## Sn4Pb4SeSTe6 (space group P-1)
DFT (r2SCAN) results
remark: doubtful
electron effective mass: 0.13 m0

## NaCaHfNbO6 (space group F-43m)
DFT (PBEsol) results
electron effective mass: 0.48 m0

## Al2MoO6 (space group P-31m)
TASK results
electron effective mass: 2.44 m0

## silicon disulfide (space group C2/c, no. 15)
DFT (r2SCAN) results
electron effective mass: 0.57 m0

## NiTa2Cl12 (space group P-1), -2.4% uniaxial strain along [100]
r2SCAN+rVV10 results
remark: doubtful
electron effective mass: 3.86 m0

## Al2OTe2 (space group Imm2)
SCAN results
electron effective mass: 0.38 m0

## BeZnSe2 (space group Pmc21)
DFT (r2SCAN) results
electron effective mass: 0.19 m0

## Fr3Na2AgSbP (space group R3m)
DFT (PBEsol) results
electron effective mass: 0.13 m0

## CH7F5N6O2S (space group P-1, no. 2), at a pressure of 3 GPa
r2SCAN+D3(BJ) results
remark: doubtful
electron effective mass: 6.50 m0

## carbon diselenide (space group Pbcn, no. 60)
rVV10 results
remark: doubtful
electron effective mass: 0.97 m0

## InAlSb2 (space group P-4m2), at 2 GPa
DFT (r2SCAN) results
remark: doubtful
electron effective mass: 0.14 m0

## La1 Na1 S1 Sr1 Te2 (space group Cmcm, no. 63)
DFT (r2SCAN) results
electron effective mass: 0.53 m0